Computed values

## 4H-SiC, Pd replacing Si, 4H polytype, charge -2, spin 1, on the hexagonal site of Si, about C3v symmetry, nucleus: Si with 4 C at 1.83 to 1.90 Å, 3.07 Å from the atom with the most spin, mean of 6 alike
r2SCAN on HSE06 geometries results
remark: the ground state is unsure
∫(ρ↑ − ρ↓) dV over the atom's Voronoi cell: 0.023 electrons